Computed values

formula & space group & theory & remark & highest zone-center phonon frequency [cm⁻¹] \\
\hline
La₃Ag₂Ga₄ & C2/m, no. 12 & PET-OMat-S (machine-learned potential) & without LO-TO splitting & 181 \\
BaV₂CoO₈ & P-3, no. 147 & DFT (PBEsol) & doubtful; without LO-TO splitting & 910 \\
AgCu2Sn4 & R-3m & DFT (PBEsol) & without LO-TO splitting & 179 \\
La₄Cu₂O & I4/mmm, no. 139 & SevenNet-0 (machine-learned potential) & doubtful: it relaxed to a cell whose proportions differ from the given one's by over 8%; without LO-TO splitting & 223 \\
HfZrTi2Se8 & C2/m & rVV10 & without LO-TO splitting & 261 \\
Pt₂Cu₅ & C2/c, no. 15 & PET-OMat-S (machine-learned potential) & without LO-TO splitting & 228 \\
Zr2Nb2CN3 & R3m & SevenNet-0 (machine-learned potential) & without LO-TO splitting & 525 \\
Li₂MgZnN₂ & R3m, no. 160 & DFT (PBEsol) & without LO-TO splitting & 551 \\
RhCu4Al5 & P4/m & DFT (PBEsol) & without LO-TO splitting & 370 \\
HfZrSnS6 & R3 & rVV10 & without LO-TO splitting & 316 \\
CaCo₄In₆ & I-42m, no. 121 & SevenNet-0 (machine-learned potential) & without LO-TO splitting & 336 \\
SrNi₂Ga₂ & I4/mmm, no. 139 & SevenNet-0 (machine-learned potential) & without LO-TO splitting & 235 \\
Fe3Pt2Ni & C2/m & DFT (PBEsol) & without LO-TO splitting & 284 \\
TaNb₂Mn₃ & P4/mmm, no. 123 & PET-OMat-S (machine-learned potential) & without LO-TO splitting & 299 \\
CsZnAs & P-6m2, no. 187 & DFT (PBEsol) & without LO-TO splitting & 233 \\
MgCd₄SeTe₄ & Cm, no. 8 & DFT (PBEsol) & without LO-TO splitting & 261 \\
V₃B₃C & Cmcm, no. 63 & PET-OMat-S (machine-learned potential) & without LO-TO splitting & 922 \\
BaMgAgGe₂ & I-4m2, no. 119 & PET-OMAD-S (machine-learned potential) & without LO-TO splitting & 244 \\
Fe₃Pt₂Ni₅ & P4/mmm, no. 123 & DFT (PBEsol) & without LO-TO splitting & 288 \\
Fe7Ir & I4/mmm & DFT (PBEsol) & without LO-TO splitting & 300 \\
Ru₂Ir₃Co₂ & C2/m, no. 12 & PET-OMat-S (machine-learned potential) & without LO-TO splitting & 224 \\
MgY₃Ir₃Zn₂ & Amm2, no. 38 & DFT (PBEsol) & without LO-TO splitting & 290 \\
Rb₂TlBr₃ & Immm, no. 71 & DFT (PBEsol) & without LO-TO splitting & 102 \\
MnFeAl₂ & Fm-3m, no. 225 & optPBE-vdW & without LO-TO splitting & 331 \\
BaCoNiP2 & I-4m2 & DFT (PBEsol) & without LO-TO splitting & 363 \\
MgSnFeF₆ & C2, no. 5 & DFT (PBEsol) & without LO-TO splitting & 433 \\
PdAuNiSn₂ & P3m1, no. 156 & DFT (PBEsol) & without LO-TO splitting & 213 \\
RhPt₃In & Cmcm, no. 63 & DFT (PBEsol) & without LO-TO splitting & 204 \\
YLuO3 & R3c & SevenNet-0+D3(BJ) (machine-learned potential) & without LO-TO splitting & 597 \\
RhCo₂Ni₂Al₅ & P4/mmm, no. 123 & MACE-MPA-0 (machine-learned potential) & without LO-TO splitting & 359 \\
RbNaHgF₆ & P312, no. 149 & DFT (PBEsol) & without LO-TO splitting & 444 \\
Sb₄SeTe₅ & P2/m, no. 10 & MACE-MPA-0+D3(BJ) (machine-learned potential) & without LO-TO splitting & 177 \\